Simulation summary

When gaseous GeS2 (name: germanium disulfide) is calculated with binary-encounter-Bethe (BEB) theory on Hartree-Fock orbitals with an ωB97M-V threshold (remark: not checked against measurements), the electron energy at the peak of the ionization cross section is 58 eV.
We ran binary-encounter-Bethe (BEB) theory on Hartree-Fock orbitals with an ωB97M-V threshold on gaseous CF3OCH3 (name: methyl trifluoromethyl ether) (remark: not checked against measurements) and found that its electron energy at the peak of the ionization cross section is 112 eV.
When gaseous tfac (name: the neutral radical of the trifluoroacetylacetonato ligand) is calculated with binary-encounter-Bethe (BEB) theory on Hartree-Fock orbitals with an ωB97M-V threshold (remark: not checked against measurements), the electron energy at the peak of the ionization cross section is 102 eV.
We ran binary-encounter-Bethe (BEB) theory on Hartree-Fock orbitals with an ωB97M-V threshold on gaseous norbornadiene (name: bicyclo[2.2.1]hepta-2,5-diene) (remark: not checked against measurements) and found that its electron energy at the peak of the ionization cross section is 74 eV.
We ran binary-encounter-Bethe (BEB) theory on Hartree-Fock orbitals with an ωB97M-V threshold on gaseous (CF3)2C=CH2 (name: hexafluoroisobutene) (remark: not checked against measurements) and found that its electron energy at the peak of the ionization cross section is 116 eV.
When gaseous SnOF (name: fluorooxotin) is calculated with binary-encounter-Bethe (BEB) theory on Hartree-Fock orbitals with an ωB97M-V threshold (remark: not checked against measurements), the electron energy at the peak of the ionization cross section is 86 eV.
When gaseous (SiMe2O)3 (name: hexamethylcyclotrisiloxane) is calculated with binary-encounter-Bethe (BEB) theory on Hartree-Fock orbitals with an ωB97M-V threshold (remark: not checked against measurements), the electron energy at the peak of the ionization cross section is 78 eV.
We ran binary-encounter-Bethe (BEB) theory on Hartree-Fock orbitals with an ωB97M-V threshold on gaseous GeCl4 (name: germanium tetrachloride) (remark: not checked against measurements) and found that its electron energy at the peak of the ionization cross section is 71 eV.
We ran binary-encounter-Bethe (BEB) theory on Hartree-Fock orbitals with an ωB97M-V threshold on gaseous Si2H3 (name: disilenyl radical) (remark: not checked against measurements) and found that its electron energy at the peak of the ionization cross section is 51 eV.
When gaseous n-C3F7OCH3 (name: heptafluoropropyl methyl ether) is calculated with binary-encounter-Bethe (BEB) theory on Hartree-Fock orbitals with an ωB97M-V threshold (remark: not checked against measurements), the electron energy at the peak of the ionization cross section is 118 eV.
We ran binary-encounter-Bethe (BEB) theory on Hartree-Fock orbitals with an ωB97M-V threshold on gaseous CH2FO (name: fluoromethoxy radical) (remark: not checked against measurements) and found that its electron energy at the peak of the ionization cross section is 106 eV.
We ran binary-encounter-Bethe (BEB) theory on Hartree-Fock orbitals with an ωB97M-V threshold on gaseous GeOCl (name: chlorooxogermanium) (remark: not checked against measurements; its ionization threshold is unsure) and found that its electron energy at the peak of the ionization cross section is 73 eV.
When gaseous CHF2CF2CHF2 (name: 1,1,2,2,3,3-hexafluoropropane) is calculated with binary-encounter-Bethe (BEB) theory on Hartree-Fock orbitals with an ωB97M-V threshold (remark: not checked against measurements; its ionization threshold is unsure), the electron energy at the peak of the ionization cross section is 122 eV.
We ran binary-encounter-Bethe (BEB) theory on Hartree-Fock orbitals with an ωB97M-V threshold on gaseous tBuSH (name: tert-butanethiol) (remark: not checked against measurements) and found that its electron energy at the peak of the ionization cross section is 72 eV.
We ran binary-encounter-Bethe (BEB) theory on Hartree-Fock orbitals with an ωB97M-V threshold on gaseous C4H2 (name: butadiyne) (remark: not checked against measurements) and found that its electron energy at the peak of the ionization cross section is 72 eV.
When gaseous Si(O)H2 (name: dihydridooxosilicon) is calculated with binary-encounter-Bethe (BEB) theory on Hartree-Fock orbitals with an ωB97M-V threshold (remark: not checked against measurements), the electron energy at the peak of the ionization cross section is 76 eV.
When gaseous C2H4 (name: ethylene) is calculated with binary-encounter-Bethe (BEB) theory on Hartree-Fock orbitals with an ωB97M-V threshold (remark: not checked against measurements), the electron energy at the peak of the ionization cross section is 74 eV.
When gaseous n-C3F7OCF=CF2 (name: perfluoro(propyl vinyl ether)) is calculated with binary-encounter-Bethe (BEB) theory on Hartree-Fock orbitals with an ωB97M-V threshold (remark: not checked against measurements), the electron energy at the peak of the ionization cross section is 124 eV.
We ran binary-encounter-Bethe (BEB) theory on Hartree-Fock orbitals with an ωB97M-V threshold on gaseous CF3SH (name: trifluoromethanethiol) (remark: not checked against measurements) and found that its electron energy at the peak of the ionization cross section is 99 eV.
We ran binary-encounter-Bethe (BEB) theory on Hartree-Fock orbitals with an ωB97M-V threshold on gaseous HCO (name: formyl radical) (remark: not checked against measurements) and found that its electron energy at the peak of the ionization cross section is 91 eV.
We ran binary-encounter-Bethe (BEB) theory on Hartree-Fock orbitals with an ωB97M-V threshold on gaseous NHSiMe3 (name: trimethylsilylaminyl radical) (remark: not checked against measurements) and found that its electron energy at the peak of the ionization cross section is 74 eV.
We ran binary-encounter-Bethe (BEB) theory on Hartree-Fock orbitals with an ωB97M-V threshold on gaseous (SiMe2OMe)2O (name: 1,3-dimethoxytetramethyldisiloxane) (remark: not checked against measurements) and found that its electron energy at the peak of the ionization cross section is 80 eV.
When gaseous PhCHO (name: benzaldehyde) is calculated with binary-encounter-Bethe (BEB) theory on Hartree-Fock orbitals with an ωB97M-V threshold (remark: not checked against measurements), the electron energy at the peak of the ionization cross section is 80 eV.
We ran binary-encounter-Bethe (BEB) theory on Hartree-Fock orbitals with an ωB97M-V threshold on gaseous (CF3CO)2O (name: trifluoroacetic anhydride) (remark: not checked against measurements) and found that its electron energy at the peak of the ionization cross section is 121 eV.